First-principles data

Formula & Space group & Case & Functional & Result \\
\hline
tetragonal intermetallic Co$_4$Pt & I4/m, no. 87 & moments aligned in the same direction & DFT (LDA) & cell volume per atom 11.1 Å³/atom \\
tetragonal MnAlSi (manganese aluminum silicide) & P4/nmm, no. 129 & - & DFT (r2SCAN) & DOS near E$_F$ (about ±0.2 eV) 0.366 states/eV per atom; spin polarization near the Fermi level -16.72 %; maximum local spin moment 1.921 Bohr magnetons \\
SrGeP2O8 & C2/m & -1.2% biaxial strain in the (001) plane & DFT (r2SCAN) & first-shell P bond distance (max.) 1.550 angstrom; out-of-plane strain ε$_⊥$ for the (001) orientation 0.659 % \\
triclinic C$_{16}$H$_2$Br$_2$F$_{10}$N$_4$ & P-1, no. 2 & at 6 gigapascals & HISS & calculated bandgap 2.62 eV \\
orthorhombic intermetallic Pt$_5$Ag$_3$ & Amm2, no. 38 & (001)-plane biaxial strain: +1%, cell clamped out of plane & hybrid DFT (HSE06) & calculated bandgap 0.00 eV \\
cubic intermetallic RhIn$_2$ & Fm-3m, no. 225 & - & PET-MAD-S 1.6 (machine-learned potential) & Hill-averaged shear modulus G$_H$ 23.57 GPa; VRH Young's modulus 65.65 GPa; C11 141.5 GPa; C12 82.51 GPa; C44 20.28 GPa; ν (Hill average) 0.393 \\
monoclinic intermetallic Fe$_2$Pt$_3$Pd$_2$ & C2/m, no. 12 & moments aligned in the same direction & DFT (PBEsol) & lattice parameter a 8.964 angstrom; unit-cell parameter b 2.719 angstrom; c 8.112 angstrom; crystal density 15.36 g/cm^3; mean NN distance 2.665 angstrom \\
CuCoCl3 & Cmc21 & - & rev-vdW-DF2 & cell volume per atom 20.9 Å³/atom \\